Calculated properties

Formula & Space group & Functional & Cell volume per atom [Å³/atom] \\
\hline
AsSAt & P2$_1$/c & r²SCAN+rVV10 & 30.3 \\